First-principles data

Within DFT (r2SCAN), decohesion at a (001) layer of interstitial carbon atoms in MoSi2 (#139) (C11b structure, C sheet of 2.44 nm⁻² or 1 per 4 primitive surface cells, uncharged cell, fracture plane between atomic layers spaced 1.33 Å, Si outermost on each face) (remark: not checked against measurements) is found to have a change in relaxed work of separation per C atom (bulk-to-surface segregation energy, negative if embrittling) of -3.92 eV, a change in relaxed work of separation ΔW_sep/W_sep,0 relative to the pure crystal of -31.1 % and a relaxed work of separation W_sep (both surfaces combined) of 3.39 J m⁻².
Cleavage fracture on a (111) plane decorated with C_Si substitutional defects in CoSi2 (#225) (fluorite-type structure, 2.05 C per nm² (1 per 4 primitive surface cells), charge-neutral cell, cleaved between atomic planes 1.53 Å apart, Si-terminated on both sides) was studied in PBEsol on rescaled r²SCAN geometries (remark: not checked against measurements; may be of another magnetic state), where its change in relaxed work of separation per C atom (bulk-to-surface segregation energy, negative if embrittling) equals -0.60 eV, its change in relaxed work of separation ΔW_sep/W_sep,0 relative to the pure crystal equals -5.8 % and its relaxed work of separation W_sep (both surfaces combined) equals 3.22 J m⁻².